Simulation summary

At the r²SCAN level, Sb-substituted wurtzite AlN (8.33% cation-site substitution) (0 GPa, Al44Sb4N48 quasirandom supercell, single configuration) shows a static k value perpendicular to the c-axis at fixed strain of 10.10 and an εzz (static, z ∥ c) at constant strain of 12.24.
According to r²SCAN, wurtzite Al0.67Sc0.33N with La on 16.7% of the cation sites ((0001) film at 0% biaxial strain, one quasi-random Al24Sc16La8N48 cell) (remark: not checked against measurements) has a static k value perpendicular to the c-axis at fixed strain of 13.49 and an εzz (static, z ∥ c) at constant strain of 16.84.
According to HSE06, Cd-substituted wurtzite ZnS (25% cation-site substitution) (0 GPa, Zn36Cd12S48 quasirandom supercell, single configuration) (remark: not checked against measurements) has a static k value perpendicular to the c-axis at fixed strain of 8.31, an εzz (static, z ∥ c) at constant strain of 8.85, an ε∞ (E ⊥ c) of 5.10 and a high-frequency dielectric constant parallel to the c axis of 5.18.
According to r²SCAN, B-substituted wurtzite GaN (16.7% cation-site substitution) ((0001)-oriented film at -3% biaxial strain, single Ga40B8N48 special quasirandom structure) (remark: not checked against measurements) has a static k value perpendicular to the c-axis at fixed strain of 9.06 and an εzz (static, z ∥ c) at constant strain of 11.42.
At the PBEsol level, wurtzite AlN with Mg on 8.33% of the cation sites and Hf on 8.33% of the cation sites ((0001) film at +3% biaxial strain, one quasi-random Al40Mg4Hf4N48 cell) (remark: not checked against measurements) shows a static k value perpendicular to the c-axis at fixed strain of 9.40 and an εzz (static, z ∥ c) at constant strain of 13.12.
At the LDA level, yttrium-doped wurtzite AlN, 16.7% of cation sites, column-ordered along the c direction (Al40Y8N48 supercell, cell shape and volume relaxed to zero stress) shows a static k value perpendicular to the c-axis at fixed strain of 9.61 and an εzz (static, z ∥ c) at constant strain of 11.50.
At the LDA level, wz-GaN:Sr,Hf with 12.5% Sr and 12.5% Hf as percentages of all cation sites (0 GPa, Ga36Sr6Hf6N48 quasirandom supercell, single configuration) (remark: not checked against measurements) shows a static k value perpendicular to the c-axis at fixed strain of 11.82 and an εzz (static, z ∥ c) at constant strain of 13.26.
According to r²SCAN, wurtzite GaN with Sc on 25% of the cation sites ((0001) film at -1% biaxial strain, one quasi-random Ga36Sc12N48 cell) (remark: not checked against measurements) has a static k value perpendicular to the c-axis at fixed strain of 10.25 and an εzz (static, z ∥ c) at constant strain of 12.12.